evGW@r²SCAN run on orthorhombic C₂N₂ [No. 61], -1% (001) biaxial strain finished: calculated smallest direct gap = 9.885 eV
AM05 run on trigonal SnInO₃ [No. 162] finished: calculated smallest direct gap = 1.111 eV